Calculated properties

A Tc atom occupying an In lattice site in cubic In2O3 (charge +2, spin 1, on the In site with 6 O at a mean 2.19 Å, about C2 symmetry, nucleus: In with 6 O at 2.12 to 2.36 Å, 3.87 Å from the atom with the most spin, mean of 2 alike) was studied in PBEsol on HSE06 geometries, where its quadrupole coupling eQVzz/h of ¹¹⁵In equals 229 MHz and its net spin on the atom (in its Voronoi cell) equals 0.002 electrons.